DFT results

orthorhombic RuTa₃S₈ (Imm2, no. 44) by DFT (r2SCAN) -> energy of formation -1.03 eV per atom